DFT results

crystal & space group & case & lab value & theory & remark & result \\
\hline
Ca₅B₃O₉F & Cm, #8 & strained +4.5% in shear between [100] and [010] & - & vdW-DF & doubtful & hole conductivity effective mass (directional harmonic mean) 3.362 mₑ \\
PbCd3S4 & Pm & - & - & LDA & doubtful & hole conductivity effective mass (directional harmonic mean) 0.893 mₑ \\
C₁₈H₁₂P₄ & P1̄, #2 & under an applied pressure of 1 GPa & - & HLE17 & - & hole conductivity effective mass (directional harmonic mean) 1.444 mₑ \\
C₁₆H₈Br₂N₂O₂ & P2₁/c, #14 & - & - & r2SCAN+D3(BJ) & - & hole conductivity effective mass (directional harmonic mean) 4.409 mₑ \\
SrZrSe₃ (strontium zirconium selenide) & Pnma, #62 & - & - & GGA-PBEsol & doubtful: the gap is so narrow that the bands may be inverted & hole conductivity effective mass (directional harmonic mean) 0.500 mₑ \\
PbS (lead sulphide) & Cmcm, #63 & - & PbS (Fm-3m): hole mass = 0.1 m_e & GLLB-SC & - & hole conductivity effective mass (directional harmonic mean) 0.255 mₑ \\
Sn₂Cd₃S₃Se₂ & Imm2, #44 & - & - & r²SCAN & - & hole conductivity effective mass (directional harmonic mean) 2.900 mₑ \\
CdCN2 & R-3m & - & - & vdW-DF3-opt1 & doubtful & hole conductivity effective mass (directional harmonic mean) 0.805 mₑ \\
RaSb₂O₆ & P3̄1m, #162 & - & - & LAK & doubtful & hole conductivity effective mass (directional harmonic mean) 1.917 mₑ \\
LuTaO₄ (lutetium orthotantalate) & Cmc2₁, #36 & +2% [001] uniaxial strain & - & r²SCAN & - & hole conductivity effective mass (directional harmonic mean) 1.927 mₑ; strain energy 3.356 meV atom⁻¹; uniaxial normal stress (compression negative) 4.432 GPa \\
C₁₈H₁₄O₂S₂ & P1̄, #2 & under an applied pressure of 1 GPa & - & SCC-DFTB+LJ (tight binding) & doubtful & hole conductivity effective mass (directional harmonic mean) 4.172 mₑ \\
NaBiSn2O6 & C2/m & - & - & mBJ & - & hole conductivity effective mass (directional harmonic mean) 2.708 mₑ \\
AlGeTaO₆ & P4₂nm, #102 & +3% [001] uniaxial strain & - & BEEF-vdW & - & hole conductivity effective mass (directional harmonic mean) 1.652 mₑ \\
chalcopyrite AGS & I4̄2d, #122 & -0.8% equibiaxial strain in (110) & - & GGA-PBEsol & - & hole conductivity effective mass (directional harmonic mean) 0.362 mₑ; strain energy 1.045 meV atom⁻¹; mean biaxial stress (tension positive) -0.914 GPa \\
CoAu₃C₆N₆ & P3̄1m, #162 & - & - & LDA & - & hole conductivity effective mass (directional harmonic mean) 1.121 mₑ \\
Li₄MnVAs₃O₁₂ & P1, #1 & - & - & PBEsol+U & doubtful & hole conductivity effective mass (directional harmonic mean) 6.171 mₑ \\
NaAg2AlCl6 & R3 & +2.4% biaxial strain in the (10-10) plane & - & GGA-PBEsol & - & hole conductivity effective mass (directional harmonic mean) 3.416 mₑ; strain energy 2.224 meV atom⁻¹; mean biaxial stress (tension positive) 0.896 GPa \\
Cd₆S₂SeTe₃ & Cm, #8 & -2% equibiaxial strain in (001) & - & mTASK & - & hole conductivity effective mass (directional harmonic mean) 0.340 mₑ \\
C14H14Cl2N2O4Pt & C2/c & - & - & HSE06+D3 & doubtful & hole conductivity effective mass (directional harmonic mean) 9.216 mₑ \\
Hf₄TiSSe₉ & P3m1, #156 & - & - & r2SCAN+D3(BJ) & doubtful: the gap is so narrow that the bands may be inverted & hole conductivity effective mass (directional harmonic mean) 0.277 mₑ \\
CO2 & P42/mnm & at 1.5 GPa & - & GLLB-SC & doubtful & hole conductivity effective mass (directional harmonic mean) 2.324 mₑ \\
Y₂LaScS₆ & C2/m, #12 & - & - & GGA-PBEsol & - & hole conductivity effective mass (directional harmonic mean) 0.490 mₑ \\
Ba₆SnO₈ & Fm3̄m, #225 & - & - & TASK & doubtful & hole conductivity effective mass (directional harmonic mean) 1.161 mₑ \\
Pb₂Zn₂SSe₃ & R3m, #160 & - & - & SG4 & - & hole conductivity effective mass (directional harmonic mean) 0.525 mₑ \\
CsBrF₂ & R3̄m, #166 & - & - & SOGGA & doubtful & hole conductivity effective mass (directional harmonic mean) 3.269 mₑ \\
HgZn₄S₂Te₃ & Cm, #8 & -2.25% equibiaxial strain in (001) & - & GGA-PBEsol & - & hole conductivity effective mass (directional harmonic mean) 0.153 mₑ; strain energy 7.123 meV atom⁻¹; mean biaxial stress (tension positive) -1.969 GPa \\
TeO₂ (tellurium(IV) oxide) & Ima2, #46 & strained +3% in shear between [001] and [100] & - & GGA-PBEsol & - & hole conductivity effective mass (directional harmonic mean) 1.333 mₑ; strain energy 0.605 meV atom⁻¹; tangential stress 0.410 GPa \\
Ba₂LaAcO₄Cl₂ & Amm2, #38 & - & - & TASK & doubtful & hole conductivity effective mass (directional harmonic mean) 3.373 mₑ \\
benzene I (C₆H₆) & - & +2.25% equibiaxial strain in (010) & - & r2SCAN+rVV10 & - & hole conductivity effective mass (directional harmonic mean) 2.286 mₑ \\
bromoform (CHBr₃) & P6₃, #173 & under an applied pressure of 4 GPa & - & rVV10 & doubtful & hole conductivity effective mass (directional harmonic mean) 0.870 mₑ \\
wolframite-type indium orthovanadate & P2/c, #13 & +1% equibiaxial strain in (100) & - & mBJ & - & hole conductivity effective mass (directional harmonic mean) 1.615 mₑ \\
BaSr₂Cd₃O₆ & C2, #5 & - & - & GGA-PBEsol & doubtful & hole conductivity effective mass (directional harmonic mean) 3.827 mₑ \\